{"compound": "half-Heusler GaPtTa", "system": "+2% uniaxial strain along [110], other dimensions held", "method": "DFT (r2SCAN)", "calculated Eg [eV]": 1.16}